DFT results

Crystal & Symmetry & System & Theory & Remark & Average carrier speed at the Fermi level [×10⁵ m/s] \\
\hline
SrAu3Al2 & Pnma & r2SCAN structure, axes b < c < a & r2SCAN with spin–orbit coupling & - & 4.30 \\
Y2Ru3Ge5 & Ibam & r2SCAN-relaxed structure, c < a < b & DFT (r2SCAN) & - & 3.68 \\
SrAu3Ge & P4/nmm & r2SCAN lattice parameters and atomic positions & DFT-PBEsol & - & 7.78 \\
Ni2P & P-62m & r2SCAN structure & hybrid DFT (HSE06) & - & 5.11 \\
Re2N & P63/mmc & r2SCAN structure & LAK & - & 6.63 \\
Ca2Pt2Ge & C2/c & r2SCAN-relaxed structure, b < c < a & LAK & - & 5.30 \\
LaNiP & P63/mmc & r2SCAN structure & DFT-PBEsol & - & 2.93 \\
SrPd2Si2 & I4/mmm & r2SCAN lattice parameters and atomic positions & hybrid DFT (HSE06) & - & 7.57 \\
Ni3Sn-type La3Al & P63/mmc & r2SCAN structure & r2SCAN with spin–orbit coupling & - & 3.70 \\
ZrCu4Ag & F-43m & r2SCAN lattice parameters and atomic positions & DFT-PBEsol & - & 3.73 \\
ZrBe2 & P6/mmm & r2SCAN lattice parameters and atomic positions & hybrid DFT (HSE06) & the lattice has imaginary phonons at 295 K in one or more functionals & 5.78 \\
Rh5Ge3 & Pbam & r2SCAN-relaxed structure, c < a < b & LAK & - & 2.70 \\
La2Ni5B4 & C2/m & r2SCAN-relaxed structure, b < c < a & LAK & - & 3.12 \\
CaZnGe & P63/mmc & r2SCAN lattice parameters and atomic positions & DFT-PBEsol & - & 4.56 \\
niobium monoxide (NbO) & Pm-3m & r2SCAN lattice parameters and atomic positions & DFT (r2SCAN) & - & 6.58 \\
beta-ditantalum hydride & C222 & r²SCAN geometry, a < b < c setting & DFT (r2SCAN) & - & 6.58 \\
TiReSi & P-62m & r2SCAN structure & DFT (r2SCAN) & - & 3.86 \\
Ir5Sn7 & I4mm & r2SCAN lattice parameters and atomic positions & DFT (r2SCAN) & - & 4.25 \\
Ni4B3 & C2/c & r2SCAN structure, axes b < a < c & hybrid DFT (HSE06) & - & 4.42 \\
B20 PtGa & - & r2SCAN lattice parameters and atomic positions & LAK & - & 5.74 \\
CsCl-type TiBe & - & r2SCAN lattice parameters and atomic positions & LAK & - & 3.69 \\
GeNb3S6 & P63/mcm & r2SCAN lattice parameters and atomic positions & LAK & - & 3.86 \\
ScPt2Si & Cmcm & r2SCAN-relaxed structure, a < c < b & LAK & - & 6.55 \\
Sc3NiSi3 & C2/m & r2SCAN-optimized geometry with lattice parameters b < a < c & hybrid DFT (HSE06) & - & 3.90 \\
Zr3Au2Al & Fd-3m & r2SCAN structure & DFT-PBEsol & - & 1.95 \\
Zr2Ni3Si4 & Cmce & r2SCAN-relaxed structure, a < c < b & LAK & - & 4.06 \\
NbRh & P4/mmm & r2SCAN lattice parameters and atomic positions & LAK & the lattice has imaginary phonons at 295 K in one or more functionals & 7.04 \\
TiPtSi & Pnma & r2SCAN-optimized geometry with lattice parameters b < a < c & LAK & - & 2.47 \\
LiSrGe2 & Pnma & r2SCAN-optimized geometry with lattice parameters b < a < c & hybrid DFT (HSE06) & - & 7.12 \\
CaPdCd & Pnma & r2SCAN structure, axes b < a < c & LAK & - & 7.26 \\
B2 YMg & - & r2SCAN lattice parameters and atomic positions & DFT-PBEsol & - & 3.42 \\
SrPtSi & P213 & r2SCAN lattice parameters and atomic positions & DFT-PBEsol & - & 5.85 \\